Compound	Space group	Method	Formation energy per atom [eV/atom]
Fe7Ge	Im-3m	r²SCAN	-0.1
orthorhombic VOF (vanadium(III) oxyfluoride)	Pnma	r2SCAN+U	-2.8
LuCuZnAs2	P2/m	r²SCAN	-0.7
monoclinic BaWNF₅	P2₁	HSE	-2.8